Compound  Space group  Case  Functional  Remark  Result
HfAsP  P4/nmm, tetragonal  -  DFT (r2SCAN)  without LO-TO splitting  maximum zone-center phonon frequency (no LO-TO splitting) 332 1/cm
AlBNP  P3m1  at 10 GPa  mBJ  -  calculated energy gap 2.24 eV
SrAg2Au2  I4/mmm  -  hybrid DFT (HSE06)  -  calculated energy gap 0.00 eV
SnSi4O9  C2  -  DFT (r2SCAN)  -  max. Γ phonon freq. (computed cell) 1105 1/cm